Crystal  Symmetry  System  Method  Result  experimental value
hexagonal GST-147  -  Y_Sb center (site 1 of 2), 1-in-12 replacement  hybrid DFT (HSE06)  calculated widest gap near the Fermi level 0.743 eV; calculated gap between filled and empty levels 0.743 eV  GeSb4Te7 (amorphous): optical gap 0.5 eV (film, optical transmission)
V₃Mo₃B₄  #5  Nb_V center (6-fold site), 1-in-9 replacement  DFT-LDA  density of states within about 0.4 eV of the Fermi level 0.473 states/eV per atom  -